Simulation summary

r2SCAN+U gives CaCoF6 in R-3 a gap slope with pressure of -47.8 meV/GPa, a computed gap slope with log volume of 1.03 eV, a computed least direct gap slope with log volume of 0.79 eV, a log moment slope with log volume of 0.08 and a hydrostatic bulk modulus of 21.7 GPa. DFT (r2SCAN) predicts that Nb4CoRh5 in P-1 has a states at the Fermi level of 0.72 per eV per atom. r2SCAN+U+rVV10 predicts that CrSO4·5H2O in No. 2 has a magnetisation of 0.26 T. hybrid DFT (HSE06) gives NaHg2Br in No. 63 a computed band gap of 0.0 eV. DFT (r2SCAN) predicts that ordered CuIn0.5Ga1.5 in No. 115 has a field gradient Vzz (Cu) of -0.07 ×10²¹ V/m², a field gradient's asymmetry (Cu) of 0.27, a quadrupole coupling size (Cu) of 0.351 MHz, a highest NQR line (Cu) of 0.177 MHz, a field gradient Vzz (In) of -1.38 ×10²¹ V/m² and a field gradient's asymmetry (In) of 0.00. DFT (r2SCAN) gives LaIrGe in No. 198 an interband ε2 (0.5 eV) of 21, an interband ε2 (0.75 eV) of 23, an interband ε2 (1 eV) of 22, an interband ε2 (1.25 eV) of 27, an interband ε2 (1.5 eV) of 28 and an interband ε2 (2 eV) of 20. hybrid DFT (HSE06) predicts that Ga8O5(BO4)(BO3)3 in No. 8 has a computed least direct gap of 4.84 eV and a computed band gap with spin-orbit coupling of 4.82 eV. In the lab, Ga8O5(BO4)(BO3)3 (C2/m) shows a band gap of 4.46 eV (powder, hydrothermal synthesis) and a band gap of 4.46 eV (powder, sol-gel synthesis). DFT (r2SCAN) gives Ca2Zn4InAl3 in No. 115 an energy of formation of -0.3 eV per atom. DFT (r2SCAN) predicts that TaMn4Pt15 in No. 123 has a nearest neighbours (Mn–Pt) of 2.73 Å, a nearest neighbours (Pt–Pt) of 2.76 Å and a nearest neighbours (Ta–Pt) of 2.77 Å. r2SCAN+U+rVV10 shifted to the HSE06 gap gives KAgCrCl6 in No. 5 a refractive index at 589 nm (at 30° from c) of 1.83, a refractive index at 589 nm (at 33° from a) of 2.17 and a refractive index at 589 nm (along b) of 2.82. r2SCAN shifted to the HSE06 gap predicts that huntite-type LuAl3(BO3)4 has an onset of direct absorption at 1 per μm of 7.80 eV, a computed onset above band gap of 0.09 eV, an onset of direct absorption at 10 per μm of 8.41 eV, a direct absorption at 589 nm of 0.00 per μm and an efficiency of an ideal solar cell 0.5 μm thick by direct absorption of 0.0 %. DFT (r2SCAN) gives Ba3CuRu2O9 in No. 12 an energy above hull of 15 meV/atom, a cohesive energy of 5.20 eV/atom and a density of 6.95 g/cm³. DFT (r2SCAN) predicts that Zr6AuC4 in No. 63 has an electrons per atom (filled shells, Zr 4d) of 2.9, an electrons per atom (filled shells, Au 5d) of 9.4, a band centre from the Fermi level (filled shells, Au 5d) of -5.55 eV, an electrons per atom (filled shells, C 2p) of 3.3 and a band centre from the Fermi level (filled shells, C 2p) of -2.83 eV. hybrid DFT (HSE06) gives Tl2AgCaCl5 in No. 36 a computed least direct gap of 4.29 eV, a computed band gap with spin-orbit coupling of 3.70 eV and a computed least direct gap with spin-orbit coupling of 4.02 eV. DFT (r2SCAN) predicts that C16H13NO5S2Se in No. 4 has a r2SCAN gap without the coupling of 3.02 eV. r2SCAN+rVV10 gives ordered Ba0.5Ca0.5Te in No. 160 a computed least direct gap with spin-orbit coupling of 2.20 eV.